Calculated properties

We ran binary-encounter-Bethe (BEB) theory on G0W0 levels//ωB97X-D3(BJ) on gaseous MoCp2F (name: bis(cyclopentadienyl)fluoromolybdenum) (remark: not checked against measurements) and found that its total electron-impact ionization cross section at 50 eV is 30.4 Å², its total electron-impact ionization cross section at 70 eV is 32.0 Å², its total electron-impact ionization cross section at 100 eV is 31.1 Å², its total electron-impact ionization cross section at 200 eV is 24.7 Å², its total electron-impact ionization cross section at 500 eV is 14.6 Å² and its total electron-impact ionization cross section at 1000 eV is 8.84 Å².
We ran binary-encounter-Bethe (BEB) theory on G0W0 levels//ωB97X-D3(BJ) on gaseous RuH(iPr-amd)(CO)2 (name: dicarbonyl(N,N'-diisopropylacetamidinato)hydridoruthenium) (remark: not checked against measurements) and found that its total electron-impact ionization cross section at 50 eV is 37.6 Å², its total electron-impact ionization cross section at 70 eV is 40.1 Å², its total electron-impact ionization cross section at 100 eV is 39.3 Å², its total electron-impact ionization cross section at 200 eV is 31.7 Å², its total electron-impact ionization cross section at 500 eV is 18.8 Å² and its total electron-impact ionization cross section at 1000 eV is 11.5 Å².
We ran binary-encounter-Bethe (BEB) theory on G0W0 levels//ωB97X-D3(BJ) on gaseous Al(C5Me5)Me2 (name: dimethyl(pentamethylcyclopentadienyl)aluminium) (remark: not checked against measurements) and found that its total electron-impact ionization cross section at 50 eV is 35.5 Å², its total electron-impact ionization cross section at 70 eV is 37.0 Å², its total electron-impact ionization cross section at 100 eV is 35.4 Å², its total electron-impact ionization cross section at 200 eV is 27.5 Å², its total electron-impact ionization cross section at 500 eV is 15.8 Å² and its total electron-impact ionization cross section at 1000 eV is 9.52 Å².
We ran binary-encounter-Bethe (BEB) theory on G0W0 levels//ωB97X-D3(BJ) on gaseous BMe(NMe2) (name: (dimethylamido)(methyl)boron) (remark: not checked against measurements) and found that its total electron-impact ionization cross section at 50 eV is 13.2 Å², its total electron-impact ionization cross section at 70 eV is 13.8 Å², its total electron-impact ionization cross section at 100 eV is 13.4 Å², its total electron-impact ionization cross section at 200 eV is 10.5 Å², its total electron-impact ionization cross section at 500 eV is 6.08 Å² and its total electron-impact ionization cross section at 1000 eV is 3.67 Å².
When gaseous Ti(OH)3 (name: trihydroxotitanium) is calculated with binary-encounter-Bethe (BEB) theory on G0W0 levels//ωB97X-D3(BJ) (remark: not checked against measurements), the total electron-impact ionization cross section at 50 eV is 9.17 Å², the total electron-impact ionization cross section at 70 eV is 10.1 Å², the total electron-impact ionization cross section at 100 eV is 10.3 Å², the total electron-impact ionization cross section at 200 eV is 8.73 Å², the total electron-impact ionization cross section at 500 eV is 5.44 Å² and the total electron-impact ionization cross section at 1000 eV is 3.38 Å².
When gaseous Mo(iPrCp)2H (name: hydridobis(isopropylcyclopentadienyl)molybdenum) is calculated with binary-encounter-Bethe (BEB) theory on G0W0 levels//ωB97X-D3(BJ) (remark: not checked against measurements), the total electron-impact ionization cross section at 50 eV is 48.6 Å², the total electron-impact ionization cross section at 70 eV is 50.5 Å², the total electron-impact ionization cross section at 100 eV is 48.4 Å², the total electron-impact ionization cross section at 200 eV is 37.7 Å², the total electron-impact ionization cross section at 500 eV is 21.8 Å² and the total electron-impact ionization cross section at 1000 eV is 13.2 Å².